Computed values

compound	space group	system	method	remark	result
BP	F-43m, cubic	tensile loading in the [100] direction, uniaxial stress state	DFT-PBEsol	-	true tensile stress σ at ε = 15% 44.4 GPa; true tensile stress σ at ε = 17.5% 50.4 GPa; true tensile stress σ at ε = 20% 55.7 GPa; true tensile stress σ at ε = 22.5% 60.4 GPa; true tensile stress σ at ε = 25% 64.5 GPa; true tensile stress σ at ε = 27.5% 67.3 GPa
BAs	F-43m, cubic	constant hydrostatic P = −2 GPa, tension ∥ [100], other σij relaxed, σ and ε referenced to the state under P alone	DFT-r2SCAN	-	true tensile stress σ at ε = 30% 49.3 GPa; true tensile stress σ at ε = 32.5% 49.4 GPa; true tensile stress σ at ε = 35% 48.9 GPa; true tensile stress σ at ε = 37.5% 47.9 GPa
Ru	P63/mmc, hexagonal	ordered alloy with Sc on 1 of 16 Ru sites, P-6m2 Ru15Sc cell, zero net charge, [0001] tensile loading, transverse and shear stresses relaxed	DFT-r2SCAN	run without spin, though a magnetic state lies lower at the highest stress	true tensile stress σ at ε = 1% 4.68 GPa; true tensile stress σ at ε = 2.5% 11.1 GPa; true tensile stress σ at ε = 5% 20.1 GPa; true tensile stress σ at ε = 7.5% 27.0 GPa; true tensile stress σ at ε = 10% 30.4 GPa; true tensile stress σ at ε = 12.5% 31.1 GPa
TiN	Fm-3m, cubic	ordered alloy with Zr on 1 of 8 Ti sites, neutral Ti7ZrN8 cell of symmetry Fm-3m, in tension along [100], other stresses relaxed	DFT-PBEsol	-	true tensile stress σ at ε = 1% 5.43 GPa; true tensile stress σ at ε = 2.5% 12.5 GPa; true tensile stress σ at ε = 5% 21.9 GPa; true tensile stress σ at ε = 7.5% 28.6 GPa; true tensile stress σ at ε = 10% 32.5 GPa; true tensile stress σ at ε = 12.5% 34.1 GPa
W	Im-3m, cubic	ordered alloy with Ta on 1 of 16 W sites, uncharged W15Ta ordered cell, symmetry Pm-3m, pulled along [100] under uniaxial stress	RPBE	-	true tensile stress σ at ε = 15% 27.8 GPa; true tensile stress σ at ε = 17.5% 27.7 GPa; true tensile stress σ at ε = 20% 25.4 GPa
V2AlC	P63/mmc, hexagonal	MAX phase, uniaxial tension along [10-10], all other stress components relaxed	DFT-PBEsol	-	true tensile stress σ at ε = 30% 31.8 GPa; true tensile stress σ at ε = 32.5% 31.0 GPa
ZnO	P63mc, hexagonal	B4 phase, fixed isotropic pressure 8 GPa, tensile axis [0001], all other stresses relaxed, hydrostatic state as the reference for stress and strain	DFT-PBEsol	-	true tensile stress σ at ε = 1% 1.30 GPa; true tensile stress σ at ε = 2.5% 3.52 GPa; true tensile stress σ at ε = 5% 7.73 GPa; true tensile stress σ at ε = 7.5% 12.5 GPa; true tensile stress σ at ε = 10% 17.7 GPa; true tensile stress σ at ε = 12.5% 23.4 GPa
SiO2	P42/mnm, tetragonal	rutile-type structure, uniaxial tension along [100], other stresses relaxed	DFT-r2SCAN	past the first instability in r2SCAN	true tensile stress σ at ε = 12.5% 32.0 GPa; true tensile stress σ at ε = 15% 34.5 GPa; true tensile stress σ at ε = 17.5% 35.7 GPa; true tensile stress σ at ε = 20% 36.0 GPa; true tensile stress σ at ε = 22.5% 35.3 GPa; true tensile stress σ at ε = 25% 34.3 GPa
ZrN	Fm-3m, cubic	tensile loading in the [111] direction, uniaxial stress state	DFT-PBEsol	-	true tensile stress σ at ε = 1% 3.23 GPa; true tensile stress σ at ε = 2.5% 8.09 GPa; true tensile stress σ at ε = 5% 16.1 GPa; true tensile stress σ at ε = 7.5% 24.1 GPa; true tensile stress σ at ε = 10% 32.1 GPa; true tensile stress σ at ε = 12.5% 39.8 GPa
Rh2Si	Pnma, orthorhombic	Co2Si-type, b < a < c, uniaxial tension along [010], all other stress components relaxed	DFT-PBEsol	-	true tensile stress σ at ε = 1% 2.36 GPa; true tensile stress σ at ε = 2.5% 5.80 GPa; true tensile stress σ at ε = 5% 10.9 GPa; true tensile stress σ at ε = 7.5% 14.9 GPa; true tensile stress σ at ε = 10% 17.8 GPa
CdS	F-43m, cubic	tensile loading in the [100] direction, uniaxial stress state	DFT-r2SCAN	past the first instability in r2SCAN	true tensile stress σ at ε = 55% 24.0 GPa; true tensile stress σ at ε = 57.5% 22.4 GPa
NaCl	Fm-3m, cubic	tensile loading in the [100] direction, uniaxial stress state	DFT-r2SCAN	past the first instability in r2SCAN	true tensile stress σ at ε = 14.4% 3.19 GPa; true tensile stress σ at ε = 15% 3.21 GPa; true tensile stress σ at ε = 15.6% 3.22 GPa; true tensile stress σ at ε = 16.2% 3.23 GPa; true tensile stress σ at ε = 17.5% 3.22 GPa; true tensile stress σ at ε = 20% 3.14 GPa